[r²SCAN] low-density amorphous structure of InGaZnO4 at 4.75 grams per cubic centimetre, In atom (bonded to 5 O; 3.50 Å from the defect) at interstitial H (charge -1; as a hydroxyl; nearest metals Zn at 2.5 Å, In at 2.6 Å, Zn at 2.6 Å, In at 3.0 Å and Zn at 3.0 Å) (remark: such values missed their lab check, which had only other elements; a learned potential made the glass; it may ionize in a larger cell; metals trap two of the electrons, and in HSE06 such forms are almost never as stable as charge +1): quadrupole coupling C_Q of ¹¹⁵In = -79 MHz, field-gradient asymmetry η = 0.67
[transition-state theory on ωB97M-V//r2SCAN+rVV10] methylated a-SiO2 representing SiOCH, with surface densities of 2.8 nm⁻² for Si-CH3 and 1.4 nm⁻² for OH, reaction O-[C3H9Si]* + TiBr4 → O-TiBr3* + [C3H9Si]Br at a full inhibitor layer of (dimethylamino)trimethylsilane (bound by SiMe3(NMe2) + H* → SiC3H9* + C2H7N; 0.7 per nm²), surface cell area 1.45 nm², p = 10 Pa (remark: not checked against measurements; one patch of a glass that a learned potential made; the slab may have a lower form; with estimated vibrations): log10 of the rate constant of the reaction from the adsorbed state in s⁻¹ (400 °C) = 0.3